First-principles data

Calculations on interstitial H near the interface of SiO2 on 4H-SiC(1-100) (1.8 Å into the amorphous SiO2 from interface 2, bonded to 1 O at charge +1, bonded to 1 C at charge -1) with HSE (remark: one site in one model; the H stays a proton, with its electrons on the stack's own atoms; this method missed its lab check) yield a C-13 Fermi-contact coupling constant of the atom with the highest spin density, charge state 0 of 103.0 MHz.